DFT results

Fm-3m Pd(111) on R32 Ga7Te10(01-12) by r2SCAN+rVV10 (remark: this method failed a lab check: work of separation) -> work of separation (WoS) 2.13 J m-2
Mo2N (001) on a CaO (100) substrate by r2SCAN+rVV10 (remark: this method failed a lab check: work of separation) -> work of separation (WoS) 0.93 J m-2